First-principles data

ScSb in P63/mmc by GGA-PBEsol (remark: doubtful) => electronic DOS in a window of about ±0.4 eV centered on the Fermi energy 0.240 states/eV per atom
CoMnPd6 in P4/mmm, neutral Pd vacancy (V_Pd) (next to 4 Co and 8 Pd), simulation box of 32 atoms by r²SCAN => electronic DOS in a window of about ±0.4 eV centered on the Fermi energy 0.776 states/eV per atom, spin polarization around the Fermi energy -34.07 %, net magnetic moment of the simulation cell (spin only) 32.09 μ_B, highest spin magnetic moment among all atomic sites 4.271 μ_B
In3NiSi2Y3 in P31m, neutral Ni on the In site (Ni_In), simulation box of 27 atoms by r²SCAN => electronic DOS in a window of about ±0.4 eV centered on the Fermi energy 0.429 states/eV per atom
Ba3ScZr2O9 in P-3m1, Ca substituting for Ba (site 2 of 2), 1 in 6 by GGA-PBEsol => electronic DOS in a window of about ±0.4 eV centered on the Fermi energy 0.703 states/eV per atom